DFT results

- Nb4Rh (space group R-3m), (11-20) surface, 9.1 Å film: PET-OMat-S (machine-learned potential) specific surface energy 2.07 J/m²
- Pd3RhSc4 (110) (space group P4/mmm), 9.1 Å slab: DFT (PBEsol) specific surface energy 1.38 J/m²
- Y5CS5 (100) (space group C2/m), 5.7 Å slab: HSE06 hybrid DFT (remark: doubtful: it includes the strain energy of another functional's geometry) specific surface energy 1.41 J/m²
- Zr2N (001) (space group I41/amd), 9.5 Å slab: DFT (PBEsol) specific surface energy 1.91 J/m²
- InMg2Ca8 (010) (space group Imm2), 8.8 Å slab: r2SCAN meta-GGA specific surface energy 0.54 J/m²
- In2NiDy (001) (space group Cmcm), 3.7 Å slab: HSE06 hybrid DFT (remark: doubtful: it includes the strain energy of another functional's geometry) specific surface energy 1.37 J/m²
- ordered Mg0.5Cd0.5S (010) (space group Cm), 8.1 Å slab: DFT-LDA (remark: doubtful: it includes the strain energy of another functional's geometry) specific surface energy 0.69 J/m²
- CoMgGe (100) (space group P4/nmm), 9.6 Å slab: HISS (remark: doubtful: it includes the strain energy of another functional's geometry) specific surface energy 1.73 J/m²
- HgCu2GeS2Te2 (110) (space group Fmm2), 8.7 Å slab: DFT (PBEsol) (remark: doubtful: the cells may differ in a second way, such as a distortion that only some of them made, so their differences needn't come from the stated change) specific surface energy 0.44 J/m²
- CrW4Ta3 (110) (space group P4/mmm), 11.1 Å slab: r2SCAN meta-GGA specific surface energy 3.12 J/m²
- SnPb4Se5 (100) (space group C2/m), 12.4 Å slab: PET-MAD-S 1.6 (machine-learned potential) specific surface energy 0.36 J/m²
- La3BiSe2 (space group P-3m1), (10-10) surface, 7.6 Å film: r2SCAN meta-GGA specific surface energy 0.99 J/m²
- sodium nickelate (010) (space group Pmmn), 4.5 Å slab: r2SCAN meta-GGA specific surface energy 0.51 J/m²
- CaZnPtGe2 (space group I-4m2), (100) surface, 4.2 Å film: BEEF-vdW (remark: doubtful: it includes the strain energy of another functional's geometry) specific surface energy 0.75 J/m²
- Y3Ca (0001) (space group P63/mmc), 11.4 Å slab: DFT-LDA (remark: doubtful: it includes the strain energy of another functional's geometry) specific surface energy 1.08 J/m²
- RhIr2 (10-11) (space group P-3m1), 11.0 Å slab: optB88-vdW (remark: doubtful: it includes the strain energy of another functional's geometry) specific surface energy 3.06 J/m²
- AuCs2H5 (100) (space group I4mm), 6.2 Å slab: HSE06 hybrid DFT specific surface energy 0.13 J/m²
- Mo3WNb (110) (space group I4mm), 6.7 Å slab: r2SCAN meta-GGA specific surface energy 3.13 J/m²
- Pt4Rh (10-11) (space group R-3m), 4.8 Å slab: DFT (PBEsol) specific surface energy 2.20 J/m²
- In4Cu5Ni3 (10-10) (space group P-3m1), 11.1 Å slab: r2SCAN meta-GGA specific surface energy 1.31 J/m²
- ZnCsAs (010) (space group C2/m), 4.2 Å slab: r2SCAN+SOC (remark: doubtful: it includes the strain energy of another functional's geometry) specific surface energy 0.51 J/m²
- Mg2Au3Cu (space group Cmmm), (010) surface, 6.7 Å film: PET-MAD-S 1.6 (machine-learned potential) specific surface energy 1.02 J/m²
- BaIr (space group P63/mmc), (11-20) surface, 10.9 Å film: r2SCAN+SOC (remark: doubtful: it includes the strain energy of another functional's geometry) specific surface energy 0.69 J/m²
- BiIn4 (010) (space group C2/m), 9.4 Å slab: DFT (PBEsol) specific surface energy 0.44 J/m²
- Sn2Pd13 (010) (space group P-1), 11.9 Å slab: DFT (PBEsol) specific surface energy 1.73 J/m²
- ScInAl (space group P-6m2), (11-20) surface, 9.3 Å film: DFT (PBEsol) specific surface energy 1.03 J/m²
- LiNbO3-type magnesium metastannate (11-20), 7.9 Å slab: MACE-MPA-0 (machine-learned potential) specific surface energy 1.45 J/m²
- ordered In0.8Al0.2P0.4As0.6 (010) (space group Cm), 4.2 Å slab: r2SCAN+D4+SOC (remark: doubtful: it includes the strain energy of another functional's geometry) specific surface energy 0.64 J/m²
- Al3Ni7 (010) (space group C2/m), 7.3 Å slab: HSE06 hybrid DFT (remark: doubtful: it includes the strain energy of another functional's geometry) specific surface energy 2.25 J/m²
- Ni2Ti4P3 (010) (space group Amm2), 10.7 Å slab: HSE06 hybrid DFT (remark: doubtful: it includes the strain energy of another functional's geometry) specific surface energy 2.34 J/m²
- ordered AgGaS0.5Se1.5 (100) (space group C2), 5.4 Å slab: rev-vdW-DF2 (remark: doubtful: it includes the strain energy of another functional's geometry) specific surface energy 0.78 J/m²
- Sn2BaO3 (110) (space group C2/c), 10.0 Å slab: DFT (PBEsol) specific surface energy 0.45 J/m²